{"formula": "CuC2N2Se2", "case": "sheet, on the lattice of CuC2N2S2", "xc": "PW91", "electron work function [eV]": 5.17}
{"formula": "PbGeS2Se2", "case": "freestanding sheet", "xc": "PBEsol", "remark": "doubtful", "electron work function [eV]": 5.65}
{"formula": "ZrTe2", "case": "sheet, -0.5% uniaxial strain along a shortest lattice vector", "xc": "LDA", "electron work function [eV]": 5.10}
{"formula": "TiSe2", "case": "sheet", "xc": "r2SCAN", "remark": "doubtful", "electron work function [eV]": 5.43}
{"formula": "TaSnS4", "case": "sheet, +1% biaxial strain in its plane", "xc": "r2SCAN", "electron work function [eV]": 5.57}
{"formula": "SnMoSe2Te2", "case": "freestanding sheet", "xc": "PBE", "electron work function [eV]": 5.05}
{"formula": "NbSSe", "case": "freestanding sheet, +0.75% uniaxial strain in its plane, at right angles to a shortest lattice vector", "xc": "RPBE+SOC", "remark": "doubtful", "electron work function [eV]": 5.53}
{"formula": "Hf2TiSe6", "case": "freestanding sheet, +1% uniaxial strain along a shortest lattice vector", "xc": "PBEsol", "electron work function [eV]": 5.30}
{"formula": "YCI", "case": "freestanding sheet, +3% uniaxial strain along a shortest lattice vector, other dimensions held", "xc": "PBE", "electron work function [eV]": 4.39}
{"formula": "PtMoSeTe3", "case": "freestanding sheet", "xc": "rVV10", "remark": "doubtful", "electron work function [eV]": 4.39}
{"formula": "Ga2STe2", "case": "freestanding sheet", "xc": "PBE", "remark": "doubtful", "electron work function [eV]": 5.39}
{"formula": "CuGeO2", "case": "sheet, on the lattice of CuSnO2", "xc": "PBEsol", "remark": "doubtful", "electron work function [eV]": 5.19}